Calculated properties

crystal	space group	system	theory	result
Ti3Ru2Fe	P4/mmm	-	MACE-MPA-0 (machine-learned potential)	incompressibility 200 GPa
PbSnMgTe₃ (lead tin magnesium telluride)	Imm2, #44	biaxial ε∥ = +1%, (100) plane	SCAN0	computed Eg^dir 1.805 eV
Cu₆Sn intermetallic	R-3m, #166	-	SG4	formation enthalpy 0.0 eV per atom
PdPt₃Si₄ (palladium platinum silicide)	P-1, #2	-	HSE06	computed band gap Eg 0.0 eV